ScAlN2 in C2/m
functional: SevenNet-l3i5 (machine-learned potential)
average volume per atom: 10.1 Å³/atom

Ge2SiC in P3m1, neutral Ge-on-Si antisite (next to 4 C), 32-atom cell
functional: GGA-PBEsol
mean outward displacement of first-shell atoms from the defect site: 0.091 angstrom
largest host-atom relaxation distance: 0.103 angstrom

wurtzite cadmium monoxide
functional: r²SCAN
calculated smallest valence-to-conduction band gap at the same k-point: 0.181 eV
experiment: CdO (rocksalt, Fm-3m): smallest direct gap 2.35 eV (direct optical gap)

Au7Cu in Fm-3m
functional: GGA-PBE
formation energy: 0.00 eV per atom

MoReS4 in Pmma
functional: LDA+SOC
density of states N(E) averaged over approximately EF ± 0.4 eV: 0.413 states/eV per atom

ZrN in P63/mmc
functional: GGA-PBE
density of states N(E) averaged over approximately EF ± 0.2 eV: 0.362 states/eV per atom
average Fermi velocity: 4.659 10⁵ m/s

CoGa3 in P4_2/mnm, (100) facet, slab thickness = 12.5 Å
functional: DFT-LDA
E_vac − EF: 4.66 eV

MgZnO2 in P3m1
functional: GGA-PBE
average volume per atom: 12.3 Å³/atom

GeO3Ti in R-3, 2D sheet, 2-layer slab
functional: HSE
E_vac − E_VBM: 5.89 eV

aluminium antimonide in Cmcm, (100) facet, slab thickness = 5.5 Å
functional: PBE+D4+SOC
E_vac − EF: 4.66 eV
experiment: AlSb (zincblende, F-43m): work function 4.86 eV

Mg2SiO4 in Pbam, neutral Si vacancy, 28-atom cell, from the pure elements
functional: GGA-PBEsol
defect formation enthalpy ΔHf: 13.68 eV

PtS3SeTa in Pm
functional: DFT-LDA
formation energy: -0.79 eV per atom